First-principles data

Task: estimate the r²SCAN result for diffusion of the interstitial C along the Σ9 (221)[1-10] symmetric tilt grain boundary in CsCl-type NiAl (remark: not checked against measurements).
Answer: defect segregation energy with respect to bulk NiAl (negative = bound) -1.14 eV